[r²SCAN+rVV10 on rescaled r²SCAN geometries] IrO2 (space group P42/mnm), interstitial I, under 1 bar each of HI and H2, if no compound forms (remark: not checked against measurements; the small cell strains the interstitial, raising its energy): log10 of the iodine solubility (atoms per host atom) at 100 °C = -120.8, log10 of the iodine solubility (atoms per host atom) at 400 °C = -69.5, log10 of the iodine solubility (atoms per host atom) at 800 °C = -45.7